Simulation summary

r2SCAN+rVV10 predicts that La2PbSnO6 (R-3) (remark: without LO-TO splitting) has a highest zone-center phonon frequency of 619 cm-1.